We ran DFT-r2SCAN on LaPt5Al2 in Immm and found that its DOS at EF with SOC is 0.44 per eV per atom and its cohesive energy including spin-orbit coupling is 5.58 eV/atom.
We ran DFT-r2SCAN on YSc2AlS6 in R3 and found that its shear modulus G is 37.4 GPa, its Young's modulus of elasticity is 98.3 GPa, its Poisson's ratio is 0.31, its ρ_calc is 3.12 g cm⁻³, its bulk modulus of elasticity is 87.6 GPa and its universal elastic anisotropy index is 0.28.
When KTlMn2Br6 in C2/c is calculated with r2SCAN+U+rVV10, the heat of formation is -1.27 eV/atom.
When LaYPt4Ge4 in P4mm is calculated with DFT-r2SCAN, the ⟨q_Bader⟩(La) is 1.64 e, the ⟨q_Bader⟩(Y) is 1.83 e, the ⟨q_Bader⟩(Pt) is -1.16 e and the ⟨q_Bader⟩(Ge) is 0.29 e.
We ran DFT-r2SCAN on Pd9AuSn2 in P4/mmm and found that its 5p orbital population per Sn atom (occupied states) is 2.4 and its occupied Sn 5p band centre relative to EF is -4.25 eV.
When Hf3CuN in Cmcm is calculated with DFT-r2SCAN, the unscreened Drude plasma frequency ħω_p is 3.40 eV, the minimum unscreened ħω_p over polarizations is 2.65 eV, the lowest plasmon energy ħω_pl is 16.13 eV, the percentage of solar radiation absorbed by an opaque slab is 47 %, the T_lum (film thickness 10 nm) is 27 % and the bandwidth of hyperbolic dispersion is 0.00 eV.
When Ba2Pd6AuSb in C2/m is calculated with DFT-r2SCAN, the electronic DOS at the Fermi energy is 0.33 per eV per atom.
We ran r2SCAN+rVV10 on BaEuMnS3 in Cmcm and found that its ⟨q_Bader⟩(Ba) is 1.49 e, its ⟨q_Bader⟩(Eu) is 1.53 e, its ⟨q_Bader⟩(Mn) is 1.05 e and its ⟨q_Bader⟩(S) is -1.35 e.
When La2MgNi4Ge3 in P-4m2 is calculated with DFT-r2SCAN, the cell volume per atom is 17.4 Å³/atom.
When LaNi2Sn2 in I4/mmm is calculated with DFT-r2SCAN, the 5s orbital population per Sn atom (occupied states) is 1.4, the occupied Sn 5s band centre relative to EF is -7.79 eV, the 5p orbital population per Sn atom (occupied states) is 2.9 and the occupied Sn 5p band centre relative to EF is -2.83 eV.
When La4SeS3 in Pm-3m is calculated with r2SCAN+rVV10, the absorption cross section per unit volume of a small sphere in water from 400 to 700 nm is 45 μm²/μm³ and the absorption cross section per unit volume of a small sphere in water from 700 to 1350 nm is 12 μm²/μm³.
We ran DFT-r2SCAN on TiMo2Sn in Ama2 and found that its CIELAB lightness L* is 81, its a* coordinate in CIELAB color space is 0.00, its CIE b* is -1 and its CIELAB chroma C* is 1.